At the HISS level, interstitial oxygen near the interfaces of SiO2 with the two polar faces of 4H-SiC (model 3) (interface 1 of SiO2 on Si-face 4H-SiC (0001), 5.6 Å into the 4H-SiC, coordinated by 1 C and 2 Si in charge state +2 and by 4 Si in charge state -2) (remark: one site in one model; its depth differs with its charge; the same calculation in HSE06 missed its lab check) shows an effective U for charge state +1 of 0.81 eV. At the TASK level, V_Ga close to the interface of Al2O3 on the Ga-terminated (001) face of GaAs (6.1 Å into the GaAs from interface 1, the upper cation-terminated (001) face of GaAs against Al2O3, site bonded to 4 As) (remark: one site in one model; the defect moves or rebonds away from this site; not converged with the cell's size; a broken-symmetry spin state; the same calculation in HSE06 missed its lab check) shows an effective U for charge state 0 of -0.98 eV and an effective U for charge state -1 of 0.45 eV. At the r2SCAN+rVV10 level, interstitial H near the interface of amorphous Al2O3 on monolayer MoS2 (0.4 Å into the monolayer MoS2 from interface 2, bonded to 1 S at charge +1, bonded to 1 S at charge -1) (remark: one site in one model; the same calculation in HSE06 missed its lab check) shows an effective U for charge state 0 of 0.20 eV. According to HSE06 hybrid DFT, interstitial O near the interface of amorphous Al2O3 on amorphous InGaZn4O7 (5.1 Å into the amorphous Al2O3 from interface 1, bonded to 3 Al at charge 0, bonded to 3 Al at charge -2) (remark: one site in one model; the defect moves or rebonds away from this site; not converged with the cell's size; this method missed its lab check) has an effective U for charge state -1 of 0.06 eV. According to HSE06 hybrid DFT, H interstitial defect in the vicinity of the orthorhombic HfO2(100)/a-SiO2 interface (orthorhombic HfO2, 6.1 Å from interface 2, O CN = 1 at q = +1, Hf CN = 2 at q = -1) (remark: one site in one model; the H stays a proton, with its electrons on the stack's own atoms; its depth differs with its charge; this method missed its lab check) has an effective U for charge state 0 of -3.20 eV. According to HSE06 hybrid DFT, interstitial-type O defect near the boundary of non-crystalline La2O3 on non-crystalline SiO2 (host: amorphous La2O3, depth from interface 1: 4.4 Å, coordination at charge +2: 2 La + 1 Si, at charge -2: 2 La + 1 Si) (remark: one site in one model; includes a wider rearrangement of the stack; the defect moves or rebonds away from this site; not converged with the cell's size; its depth differs with its charge; this method missed its lab check) has an effective U for charge state +1 of -1.19 eV and an effective U for charge state 0 of 1.73 eV. At the HISS level, an O vacancy near the interface of SiO2 on strain-relaxed Si0.25Ge0.75(001) (within a-SiO2, 1.6 Å beyond interface 2, first shell of 2 Si) (remark: one site in one model; the same calculation in HSE06 missed its lab check) shows an effective U for charge state +1 of -2.40 eV. At the HSE06 hybrid DFT level, self-trapped holes (a peroxide at charge +2) in amorphous In-Ga oxide (In:Ga = 1:5) (on atoms within several Å of an O site at the top of the valence band, initially bonded to Ga (1.77 Å) and Ga (1.78 Å)) (remark: a learned potential made the glass; not checked against measurements, and a related check on crystals missed; a single hole may be bound too weakly; one site in one model) shows an effective correlation energy U of -0.52 eV. According to HISS, V_Si near the Si2N2O/Si(001) interface (depth 3.5 Å in Si (interface 2), site coordinated by 4 Si) (remark: one site in one model; a nearby site is lower; a lower state of another sort isn't counted; includes a wider rearrangement of the stack; the carrier is trapped on other atoms nearby; not converged with the cell's size; the same calculation in HSE06 missed its lab check) has an effective U for charge state -1 of 0.28 eV. According to r2SCAN meta-GGA, a near-interface O vacancy in a-SiO2/β-Ga2O3(010) (0.8 Å into the β-Ga2O3 from interface 1, at a site bonded to 2 Ga + 1 Si) (remark: one site in one model; includes a wider rearrangement of the stack; the same calculation in HSE06 missed its lab check) has an effective U for charge state +1 of -0.27 eV. At the TASK level, interstitial O near the interface of amorphous Hf0.5Zr0.5O2 on amorphous SiO2 (5.8 Å into the amorphous Hf0.5Zr0.5O2 from interface 2, bonded to 2 O at charge +2, bonded to 1 Hf + 2 Zr at charge -2) (remark: one site in one model; the defect moves or rebonds away from this site; not converged with the cell's size; its depth differs with its charge; the same calculation in HSE06 missed its lab check) shows an effective U for charge state -1 of -0.80 eV. According to HISS, In substituting for Hf near the a-HfO2/a-In3GaZn2O8 interface (within a-HfO2, 1.2 Å beyond interface 2, first shell of 6 O) (remark: one site in one model; involves a charge at which the stack's own anions bond to each other; the same calculation in HSE06 missed its lab check) has an effective U for charge state 0 of -0.63 eV. According to HISS, an N vacancy near the interface of Al0.5Ga0.5N strained in-plane to the GaN(0001) lattice (3.5 Å from interface 1 into the Al0.5Ga0.5N facing the Ga-polar (0001) face of GaN, bonded to 2 Al plus 2 Ga) (remark: one site in one model; the same calculation in HSE06 missed its lab check) has an effective U for charge state +2 of -0.16 eV, an effective U for charge state +1 of 2.83 eV and an effective U for charge state 0 of 0.29 eV. At the TASK level, In on Si's site near the interface of amorphous SiO2 on amorphous InGaZnO4 (2.1 Å into the amorphous SiO2 from interface 1, at a site bonded to 4 O) (remark: one site in one model; includes a wider rearrangement of the stack; involves a charge at which the stack's own anions bond to each other; not converged with the cell's size; its depth differs with its charge; the same calculation in HSE06 missed its lab check) shows an effective U for charge state 0 of 0.29 eV. According to TASK, interstitial oxygen near the SiO2/Si(110) heterointerface (host a-SiO2, depth from interface 1: 4.8 Å, bonded neighbors: 2 Si at q = 0, 2 Si at q = -2) (remark: one site in one model; the defect moves or rebonds away from this site; not converged with the cell's size; its depth differs with its charge; the same calculation in HSE06 missed its lab check) has an effective U for charge state -1 of -1.69 eV. At the HSE06 hybrid DFT level, an O vacancy near the interfaces of HfO2 over SiO2 on Si(001) (a-HfO2, 1.8 Å from interface 3 = 2nd SiO2/HfO2 interface, 3×Hf coordination) (remark: one site in one model; a lower structure may be missing; this method missed its lab check) shows an effective U for charge state +1 of 0.29 eV. According to HSE06 hybrid DFT, Zn substituting for Al near the a-Al2O3/a-InGaZnO4 interface (within a-Al2O3, 4.9 Å beyond interface 2, first shell of 5 O) (remark: one site in one model; involves a charge at which the stack's own anions bond to each other; this method missed its lab check) has an effective U for charge state 0 of 0.15 eV. According to TASK, an O-vacancy defect near the Hf0.5Zr0.5O2(100) (orthorhombic)/Al2O3 (amorphous) interface (0.1 Å into the orthorhombic Hf0.5Zr0.5O2 from interface 2, at a site bonded to 1 Al + 1 Hf + 1 Zr) (remark: one site in one model; the same calculation in HSE06 missed its lab check) has an effective U for charge state +1 of -0.87 eV. At the HSE06 hybrid DFT level, a vacancy on a Si site near the interface of pseudomorphic Si on Si0.75Ge0.25(001) (depth 2.0 Å in Si (interface 1), site coordinated by 4 Si) (remark: one site in one model; a nearby site is lower; a lower state of another sort isn't counted; this method missed its lab check) shows an effective U for charge state +1 of 0.14 eV, an effective U for charge state 0 of 0.58 eV and an effective U for charge state -1 of 0.25 eV. According to TASK, As on Ga's site near the interface of HfO2 on GaAs(110) (1.1 Å into the GaAs from interface 2, the lower (110) face of GaAs against HfO2, at a site bonded to 3 As + 1 O) (remark: one site in one model; includes a wider rearrangement of the stack; not converged with the cell's size; the same calculation in HSE06 missed its lab check) has an effective U for charge state 0 of 1.33 eV. At the r2SCAN meta-GGA level, interstitial H near the interface of Si3N4 on Si(111) (1.3 Å into the amorphous Si3N4 from interface 2, bonded to 1 N at charge +1, bonded to 1 N at charge -1) (remark: one site in one model; its rebonding leaves an atom further out short of a bond; the H stays a proton, with its electrons on the stack's own atoms; not converged with the cell's size; the same calculation in HSE06 missed its lab check) shows an effective U for charge state 0 of 0.13 eV. According to HSE06 hybrid DFT, near-interface V_Ga, fully strained (pseudomorphic) Al0.25Ga0.75N on GaN(0001) (4.2 Å deep in GaN from interface 2, the N-polar (000-1) face of GaN in contact with Al0.25Ga0.75N, 4-fold N coordinated) (remark: one site in one model; a broken-symmetry spin state; this method missed its lab check) has an effective U for charge state 0 of 0.67 eV. According to r2SCAN meta-GGA, an As vacancy near the interface of Al0.25Ga0.75As strained in-plane to the GaAs(001) lattice (3.5 Å deep in GaAs, measured from interface 1, 4-fold coordinated by Ga) (remark: one site in one model; the defect moves or rebonds away from this site; not converged with the cell's size; the same calculation in HSE06 missed its lab check) has an effective U for charge state -1 of 0.32 eV and an effective U for charge state -2 of -0.24 eV. According to TASK, a Si vacancy near the SiO2/relaxed Si0.75Ge0.25(001) interface (at a depth of 3.8 Å in the Si0.75Ge0.25 from interface 1, with 1 Ge + 3 Si as nearest neighbors) (remark: one site in one model; includes a wider rearrangement of the stack; the carrier is trapped on other atoms nearby; its rebonding leaves an atom further out short of a bond; the defect moves or rebonds away from this site; not converged with the cell's size; the same calculation in HSE06 missed its lab check) has an effective U for charge state -1 of 0.09 eV. At the TASK level, an O vacancy near the interface of ZrO2/SiO2 on Si(001) (0.4 Å into the amorphous SiO2 from interface 3, the second interface of SiO2 with ZrO2, at a site bonded to 1 Si + 2 Zr) (remark: one site in one model; not converged with the cell's size; the same calculation in HSE06 missed its lab check) shows an effective U for charge state +1 of -1.73 eV. At the HSE06 hybrid DFT level, the Ga_As substitutional defect near the Al2O3/In0.5Ga0.5As(001) interface (cation-terminated In0.5Ga0.5As face) (depth 2.6 Å into In0.5Ga0.5As from interface 1 (top cation-terminated In0.5Ga0.5As(001)/Al2O3 interface), bonded to 2 Ga and 2 In) (remark: one site in one model; includes a wider rearrangement of the stack; not converged with the cell's size; this method missed its lab check) shows an effective U for charge state -1 of -0.28 eV. At the r2SCAN meta-GGA level, an interstitial Ge atom close to the interface of HfO2/SiO2 with Si0.75Ge0.25(001) pseudomorphically strained to Si (0.3 Å into the Si0.75Ge0.25 from interface 4, the lower (001) face of Si0.75Ge0.25 against SiO2, bonded to 3 Ge + 2 Si at charge +2, bonded to 1 Ge + 1 H + 1 Si at charge -1) (remark: one site in one model; the defect moves or rebonds away from this site; the same calculation in HSE06 missed its lab check) shows an effective U for charge state +1 of -0.48 eV and an effective U for charge state 0 of 1.80 eV. At the r2SCAN meta-GGA level, an Al vacancy near the interface of SiO2 on the polar faces of Al0.25Ga0.75N (0.6 Å into the Al0.25Ga0.75N from interface 1, the metal face, (0001), of Al0.25Ga0.75N against SiO2, at a site bonded to 3 N + 1 O) (remark: one site in one model; includes a wider rearrangement of the stack; a broken-symmetry spin state; the same calculation in HSE06 missed its lab check) shows an effective U for charge state +1 of 0.05 eV and an effective U for charge state 0 of -0.49 eV. According to HSE06 hybrid DFT, self-trapped holes (a peroxide at charge +2) in amorphous In-Ga-Zn oxide (In:Ga:Zn = 2:3:1) (on atoms within a few Å of an O site at the VBM, initially bonded to Ga (1.90 Å), Zn (1.96 Å) and In (2.09 Å)) (remark: a learned potential made the glass; not checked against measurements, and a related check on crystals missed; a single hole may be bound too weakly; one site in one model) has an effective correlation energy U of -1.03 eV. At the TASK level, a near-interface V_W in a-HfO2/1L WSe2 (3.2 Å from interface 2 on the monolayer WSe2 side, 6-fold Se-coordinated site) (remark: one site in one model; the carrier is trapped on other atoms nearby; the same calculation in HSE06 missed its lab check) shows an effective U for charge state 0 of 0.44 eV. At the HISS level, near-interface O vacancy in Si4O5N2/Si(001) (within a-Si4O5N2, 4.7 Å beyond interface 1, first shell of 2 Si) (remark: one site in one model; the defect moves or rebonds away from this site; its rebonding leaves an atom further out short of a bond; not converged with the cell's size; the same calculation in HSE06 missed its lab check) shows an effective U for charge state +1 of 0.93 eV. At the r2SCAN meta-GGA level, O at an interstitial site in amorphous Ga-Zn oxide (Ga:Zn = 1:2 at. ratio) (at a site where it rests at charge 0 as a peroxide ion, with O bonded to Ga at 1.97 Å, Zn at 2.29 Å, and O bonded to Zn at 2.05 Å, Ga at 2.11 Å, Zn at 2.21 Å) (remark: a learned potential made the glass; not checked against measurements, and a related check on crystals missed; a single hole may be bound too weakly; one site in one model) shows an effective correlation energy U of -0.27 eV.